Computed values

We ran PET-OMat-S+D3(BJ) (machine-learned potential) on In3Al2P2As3 (R3m) (-0.5% biaxial strain in the (0001) plane) and found that its strain energy Es is 0.555 meV/atom and its ⟨σ∥⟩ (tension positive) is -0.699 GPa.
When Zn2CdMg2Se5 (Imm2) is calculated with DFT (r2SCAN), the calculated direct gap Eg,dir is 2.022 eV.